Computed values

| compound | space group | theory | result |
|---|---|---|---|
| cubic double perovskite cesium silver indium bromide | - | r2SCAN+rVV10 | crystal density 4.88 g/cm³; energy relative to competing phases -3 meV per atom; cohesive energy Ec 3.00 eV per atom |
| GdCuS2 | P21/c | r²SCAN | E_f -1.59 eV per atom |